crystal & space group & system & functional & average nearest-neighbor distance ⟨dNN⟩ [Å] & distance between the top and bottom atomic planes of the slab [Å] & minimum distance between any two atoms [Å] \\
\hline
rock-salt TiC & Fm-3m & (110) surface, 6.1 Å film & PBE & 2.032 & 4.465 & 2.010 \\